Simulation summary

| compound | symmetry | method | Vzz at the Ag nucleus [×10²¹ V/m²] | Ag quadrupolar asymmetry parameter ηQ |
|---|---|---|---|---|
| AgIn3 | R-3m | DFT-r2SCAN | -5.06 | 0.00 |